First-principles data

- cubic Mo3As in Pm-3n: rSCAN (remark: doubtful) electronic density of states near the Fermi level (within about 0.2 eV) 0.525 states/eV per atom
- orthorhombic Nb2P in Pnma: PET-OMat-S (machine-learned potential) B0 194 GPa
- tetragonal NiPdAuZn3 in I4/mmm, +1.5% biaxial strain in the (110) plane: r2SCAN calculated band gap 0.00 eV
- monoclinic Ga6PAs5 in C2: PBEsol B0 72 GPa
- TiTe3 in P4/mmm, -2% biaxial strain in the (110) plane: PBEsol+SOC net magnetic moment μ 0.51 μ_B/atom
- orthorhombic V5Ge in Cmmm: mBEEF (remark: doubtful: it includes the strain energy of another functional's geometry) E_f -0.24 eV per atom
- chalcopyrite cadmium silicon arsenide in I-42d, -0.75% biaxial strain in the (100) plane: HSE06 calculated minimum direct energy gap 1.521 eV, hole conductivity effective mass (directional harmonic mean) 0.183 m₀, E_strained − E_unstrained 1.004 meV/atom, mean in-plane normal stress in the tension-positive convention -0.789 GPa; vs experiment: unstrained CdSiAs2 (chalcopyrite, I-42d): band gap 1.51 eV
- FeSnPb in Ima2, spins alternating (110) planes: r2SCAN+rVV10 net magnetic moment μ 0.00 μ_B/atom
- RuCu2O2F4 in C2/m: PBEsol E_f -1.20 eV per atom
- tetragonal neptunium diantimonide in P4/nmm: LDA (remark: not the ground state) mean atomic volume 25.0 Å^3/atom
- monoclinic sodium chromite in C2/m, on the lattice of InCrO2: PBEsol net magnetic moment μ 0.00 μ_B/atom
- rhombohedral Pd2Co3Ni2 in R3m: MS0 calculated band gap 0.00 eV
- monoclinic HgZn4SeTe4 in Cm, at 6 GPa: HSE06 calculated minimum direct energy gap 1.717 eV
- tetragonal Sn4HgSeTe4 in I4mm: PET-OMAD-S (machine-learned potential) E_f -0.27 eV per atom
- rhombohedral Pt2Co4Pd in R3m: MACE-MPA-0 (machine-learned potential) elastic stiffness constant C44 59.52 GPa, Poisson's ratio (Voigt–Reuss–Hill average) 0.328, polycrystalline longitudinal elastic wave velocity vl 4.901 km/s, S-wave velocity of the polycrystalline material 2.481 km/s, ΘD (elastic) 349.1 K
- orthorhombic K4AuH3 in Fmmm: MS0 (remark: doubtful: it includes the strain energy of another functional's geometry) E_f -0.23 eV per atom